First-principles data

crystal & symmetry & case & theory & remark & result & expt. \\
\hline
Cs$_2$SnAs$_2$O$_6$ & P-3m1 & - & r²SCAN & - & highest phonon frequency 746 cm-1; mean phonon frequency 302 cm-1; Debye temperature of the mean phonon frequency 580 K; widest phonon gap 76 cm-1; zero point energy 56.2 meV/atom; isochoric specific heat at 298 K 0.351 J/(g K) & - \\
Ba2MoO3F4 & Cc & - & r²SCAN & - & elastic constant (C44) 27.7 GPa; elastic constant (C55) 29.4 GPa; elastic constant (C66) 33.2 GPa; elastic constant (C15) -12.9 GPa; elastic constant (C25) 0.4 GPa; elastic constant (C35) -5.2 GPa & - \\
B2 ruthenium monoaluminide & - & - & r²SCAN & - & resistivity rise at 300 K 0.37 % per K; resistivity at 77 K 0.91 μΩ cm; resistivity of 8nm wire along best of three axes at 300 K 12 μΩ cm; current weighted mean free path at 300 K 8.8 nm; Drude lifetime at 300 K 11 fs; electronic thermal conductivity by Wiedemann Franz at 300 K 110 W/(m K) & - \\
Ca$_3$Ni$_2$O$_7$ & Cmc2$_1$ & - & r2SCAN+U & may be too low, without LO-TO splitting & highest phonon frequency 573 cm-1 & - \\
KMgSb & P4/nmm & hole-type charge carriers & HSE06 with spin–orbit coupling & - & Seebeck coefficient at 600 K (doping 1e+18 per cm³) 580 μV/K; Seebeck coefficient at 600 K (doping 1e+19 per cm³) 383 μV/K; Seebeck coefficient at 600 K (doping 1e+20 per cm³) 196 μV/K; Seebeck coefficient at 600 K (doping 1e+21 per cm³) 73 μV/K & - \\
HfAuGa & F-43m & - & r²SCAN & - & highest phonon frequency 194 cm-1; highest longitudinal phonon frequency at gamma 184 cm-1; mean phonon frequency 137 cm-1; Debye temperature of the mean phonon frequency 263 K; widest phonon gap 12 cm-1; zero point energy 25.5 meV/atom & - \\
barium monoaluminate (BaAl$_2$O$_4$) & P6$_3$22 & - & r²SCAN & - & energy above hull 0.0 meV/atom; cohesive energy 6.26 eV/atom; density 4.06 g/cm³ & BaAl2O4 (P63): density 3.99 g/cm³ \\
Y2MnSe4 & Fd-3m & - & HSE & - & electronic permittivity 5.90; refractive index 2.43; birefringence 0.000; reflectance below the gap 0.174; electronic polarisability 28.4 Å³ per formula unit & - \\
Ca6Ge2O & Fm-3m & - & r²SCAN & has imaginary modes & electronic permittivity 15.2; refractive index 3.90; birefringence 0.000; reflectance below the gap 0.350; electronic polarisability 43.1 Å³ per formula unit; highest polar longitudinal frequency 382 cm-1 & - \\
MgAlO(PO$_4$) & P2$_1$/c & evaluated at temperature T = 600 K & r²SCAN & - & lattice thermal conductivity 4.7 W/(m K); isotopically pure lattice thermal conductivity 4.8 W/(m K); lattice thermal conductivity in 100 nm grains 3.6 W/(m K); lattice thermal diffusivity 1.7 mm²/s; isochoric heat capacity 2.86 MJ/(m³ K); heat capacity weighted anharmonic linewidth percent of frequency 2.8 & - \\
AlTiN$_2$ & P4/mmm & - & r²SCAN & - & mean linear thermal expansion at 300 K 8.0 ppm/K; mean linear thermal expansion from 300 to 1000 K 9.9 ppm/K; fully quasi harmonic thermal expansion at 300 K 8.3 ppm/K; electrons part of thermal expansion 0.1 ppm/K; mean Gruneisen parameter at 300 K 1.96; thermal pressure at 300 K 6.4 MPa/K & - \\
AgGaSiS$_4$ & I-4 & - & r²SCAN & signs depend on the cell's orientation & piezoelectric stress coefficient (e14) -0.17 C/m²; piezoelectric stress coefficient (e15) -0.16 C/m²; piezoelectric stress coefficient (e31) 0.00 C/m²; piezoelectric stress coefficient (e36) -0.20 C/m² & - \\
Mn$_2$VO$_3$(PO$_4$) & Cm & evaluated at temperature T = 300 K & r2SCAN+U & - & cubic forces at classical thermal displacements percent of harmonic 14; four phonon percent of heat carrying phonons scattering 19; tunnelling percent of conductivity 15 & - \\
zinc metagermanate (ZnGeO$_3$) & Amm2 & - & r²SCAN & - & electron Frohlich coupling 1.47; electron polaron binding 96 meV; electron polaron mass 0.44 m_e; hole Frohlich coupling 4.37; hole polaron binding 283 meV; mean longitudinal polar phonon 64 meV & - \\
AsS$_2$ & C2 & hole-type charge carriers & r2SCAN with spin–orbit coupling & - & Seebeck coefficient at 600 K (doping 1e+18 per cm³) 656 μV/K; Seebeck coefficient at 600 K (doping 1e+19 per cm³) 458 μV/K; Seebeck coefficient at 600 K (doping 1e+20 per cm³) 266 μV/K; Seebeck coefficient at 600 K (doping 1e+21 per cm³) 106 μV/K & - \\
Rb2O2 & Immm & electrons & HSE06 with spin–orbit coupling & - & Seebeck coefficient at 300 K (doping 1e+18 per cm³) -511 μV/K; Seebeck coefficient at 300 K (doping 1e+19 per cm³) -315 μV/K; Seebeck coefficient at 300 K (doping 1e+20 per cm³) -138 μV/K; Seebeck coefficient at 300 K (doping 1e+21 per cm³) -30 μV/K & - \\